Calculated properties

Q: What does DFT (r2SCAN) give for Zr₄Ni₂Al₅ (No. 10)?
A: The nearest-neighbour spacing d(Ni–Ni) is 2.51 Å, the shortest Ni–Al distance is 2.61 Å, the shortest Zr–Ni distance is 2.62 Å and the nearest-neighbour spacing d(Al–Al) is 2.69 Å.